DFT results

| Formula | Symmetry | System | Functional | Interatomic distance for the most elongated Si–Si neighbor pair under 27.5% tensile strain [Å] |
|---|---|---|---|---|
| Si | Fd-3m | in tension along [221], other stresses relaxed | r2SCAN | 3.069 |